DFT results

β-Si3N4(0001) with 6.0 OH and 6.0 NH per nm², reaction O-H* + HfCp2Me2 → O-Hf(C5H5)2Me* + CH4 (HfCp2Me2 = bis(cyclopentadienyl)dimethylhafnium), 1.50 nm² cell, gas at 10 Pa
functional: transition-state theory on optB88-vdW//r²SCAN+rVV10
remark: r2SCAN+rVV10 missed its lab check on sticking probabilities; the slab has a lower form
Arrhenius parameter E$_a$ for the rate constant from the adsorbed state at 250 °C: 0.30 eV
common logarithm of the forward reaction rate coefficient (per second, from the adsorbed state) at 250 °C: 9.1
log10(k_−1/s⁻¹) for the reverse step at 250 °C: -10.8
base-10 logarithm of the reactive sticking coefficient, 250 °C: -2.0

clean TiN(100) surface, N atom (in C6H18N3Sn; bonded to 2 C and Sn, and to Ti of the surface; one of 2 alike) of reacted Sn(NMe2)4 (split into C6H18N3Sn (on Ti) and C2H6N (on Ti)), θ = 0.86 nm⁻²
functional: r²SCAN+rVV10
remark: other products may be lower
minimum N–C bond length: 1.46 Å
longest N-C bond distance: 1.47 Å
r(N-Sn): 2.27 Å
bond length between adsorbate N and surface Ti: 2.25 Å
Δz above the uppermost heavy atom of the adsorbate-free surface: 2.2 Å